{"formula": "pristine am-InGaZnO₄ surface", "case": "C atom (bonded to H and 2 C; one of 5 alike) of intact adsorbed aniline, coverage 0.86 per nm²", "xc": "PBEsol ΔSCF on r2SCAN+rVV10 geometries", "remark": "its lab check passed, but had no case like this; one small patch, and a learned potential made the glass", "C 1s XPS binding energy referred to the vacuum level of the surface before adsorption and calibrated to a single measured peak [eV]": 290.79}
{"formula": "amorphous Al2O3 with 7.2 F per nm²", "case": "C atom (bonded to H and 2 C) of intact adsorbed acetylacetone (enol), coverage 0.90 per nm²", "xc": "HSE06 ΔSCF on r2SCAN+rVV10 geometries", "remark": "its lab check passed, but had no case like this; one small patch, and a learned potential made the glass; the surface is metastable, as it has a lower form", "C 1s XPS binding energy referred to the vacuum level of the surface before adsorption and calibrated to a single measured peak [eV]": 291.19}
{"formula": "bare CoSi₂(111) slab whose topmost trilayer is Si–Co–Si", "case": "C atom (bonded to H and 2 C, and to Co of the surface) of intact adsorbed hexafluoroacetylacetone (enol), coverage 0.91 per nm²", "xc": "PBEsol ΔSCF on r2SCAN+rVV10 geometries", "remark": "its lab check passed, but had no case like this", "C 1s binding energy (referenced to the Fermi level, calibrated to one measured line) [eV]": 284.44}
{"formula": "clean monoclinic HfO₂(1̄11) slab", "case": "C atom (in C2H6N; bonded to 3 H and N; C-N 1.45 Å) of reacted SiMe2(NMe2)2 (split into C4H12NSi (on Hf and O) and C2H6N (on Hf)), coverage 0.76 per nm²", "xc": "r2SCAN ΔSCF on r2SCAN+rVV10 geometries", "remark": "its lab check passed, but had no case like this; other products may be lower", "C 1s XPS binding energy referred to the vacuum level of the surface before adsorption and calibrated to a single measured peak [eV]": 290.43}